Computed values

When an Al antisite on the As site in B3 AlAs (net magnetization 2 μB (q = +2), 3 μB (q = +1)) is calculated with r²SCAN + one-dimensional multiphonon theory with HSE06 coupling (remark: one charge is never the lowest (negative U); one charge would lose its carrier to a band; from an extrapolated curve; other routes probably dominate; such values missed their lab check badly, and real capture can be far faster), the direct multiphonon capture cross-section at 300 K (electron capture at charge +2) is 7e-23 cm².
When the gas-phase silylation NbH3Cp2 + Si2H6 → NbH2(SiH3)Cp2 + SiH4 is calculated with PBE0-D3(BJ)//ωB97X-D3(BJ) (remark: not checked against measurements), the activation enthalpy at 298 K (from separated reactants, singlet path) is 173.6 kJ/mol.